Calculated properties

Compound	Symmetry	System	Theory	Remark	Result
Cs2 S8 Sn2 Zn3	#5	-	DFT (r2SCAN)	-	shear modulus G 24 GPa; tensile modulus 61 GPa
Mg2 Mn1 N2	#71	-	r2SCAN+rVV10	-	density 3.88 g/cm³; signed distance to the hull of all other phases (positive above) 29 meV per atom; atomization energy per atom 4.18 eV/atom
VRu3Ir3	P63/m	-	DFT (r2SCAN)	-	incompressibility 343 GPa
Ag2 Hg2 S5 Si1	#5	In_Hg	a hydrogen-like model (on r2SCAN's band mass)	a hydrogen-like estimate	DD-RSH-CAM donor ionization energy 0.01 eV; DD-RSH-CAM depth of the defect's deepest level from the nearer band edge 0.01 eV
La12CoNi9Ir2Al12	Pm	-	r2SCAN+rVV10	-	formation energy per atom -0.5 eV/atom
Ba2TiO4	P21/c	(010) surface	DFT (r2SCAN)	-	E_vac − E_VBM 4.5 eV
Bi2MgO6	Pbcn	-	DFT (r2SCAN)	-	incompressibility 118 GPa
Hf1 Ir2 Pt4 Ti1	#139	-	DFT (r2SCAN)	-	volume per atom 15 Å3/atom
Al2 Hg1 O6 Si1	#14	-	DFT (r2SCAN)	-	volume per atom 11 Å3/atom
Fe7Ga	I4/mmm	-	DFT (r2SCAN)	-	maximum on-site magnetic moment 2.71 μ_B; saturation magnetization 2.19 T; abs((N_↑ − N_↓)/(N_↑ + N_↓)) at E_F 35 %; magnetic energy difference ΔE = E_other − E_FM (lowest-energy other order) 81 meV per magnetic atom
Cu2(SeO2)(SeO4)2	P1	-	r2SCAN+U+rVV10	-	calculated lowest direct bandgap 2.37 eV
KLiTa2W16Se6S30	P-3m1	-	r2SCAN+rVV10	-	formation energy per atom -0.9 eV/atom
Au1 Ta2 W1	#129	-	DFT (r2SCAN)	-	magnetic moment 0.0 Bohr magnetons per atom
Ba1 Bi17 Mg18 Na17 Rh1	#8	(001)-oriented surface	DFT (r2SCAN)	-	non-dissociative CH4 adsorption energy with the r2SCAN functional -0.12 eV
Ca1 Li1 Mg1 Pd13 Si2	#99	H_i	DFT (r2SCAN)	-	E_b of one added H atom 0.61 eV; relaxation volume of one H interstitial 2.3 Å³; change in total cell magnetisation on addition of one hydrogen atom 0.95 μ_B
Y2ZnSe4 spinel	-	-	r2SCAN+rVV10	-	density 4.99 g/cm³; signed distance to the hull of all other phases (positive above) 47 meV per atom; atomization energy per atom 4.77 eV/atom
MgSnO3	P21/c	-	DFT (r2SCAN)	-	electronic dielectric permittivity ε_el (r2SCAN meta-GGA) 3.77
Ag1 Au2 Ta1 Te4	#156	(01-12)-oriented surface	r2SCAN+rVV10	perhaps lowered by a distortion	γ_surf 0.3 J/m2
B3 Ir1 Mo3 Pt1	#160	-	DFT (r2SCAN)	-	magnetic moment 0.0 Bohr magnetons per atom
N3 Sc2 Ta1	#194	-	DFT (r2SCAN)	-	density 7.95 g/cm³; signed distance to the hull of all other phases (positive above) 1 meV per atom; atomization energy per atom 7.04 eV/atom; N(E_F) 0.05 per eV per atom
Ba1 Cs2 Ga4 O32 Sb8 Zn4	#81	-	DFT (r2SCAN)	-	formation energy per atom -1.8 eV/atom
B12 Ba11 Ca7 N24	#12	(001)-oriented surface	r2SCAN+rVV10	may be polar	γ_surf 1.1 J/m2
B8 In2 Ti5	#164	-	DFT (r2SCAN)	-	volume per atom 11 Å3/atom
Ca1 Ga3 Ni1	#107	-	DFT (r2SCAN)	-	incompressibility 79 GPa